| formula | system | theory | remark | change in work function on coating [eV] |
|---|---|---|---|---|
| clean aluminum (111) surface | ordered monolayer of the alcohol C18H38O (R-OH → RO* + ½ H2, R = octadecyl), molecular coverage 4.84 nm⁻², 1 per periodic cell | optB88-vdW on rev-vdW-DF2 geometries | this kind of calculation missed its lab check; such changes were mostly too negative; noisy by about 0.05 eV; a thicker slab binds a little more weakly | -1.65 |